With HSE06, we obtain for Y3PdNiCuAl3 (P-6) an average volume per atom of 19 A^3/atom. Calculations on monoclinic SrFeVF7 (C2, No. 5) with r2SCAN yield a magnetic moment of 0.0 Bohr magnetons per atom.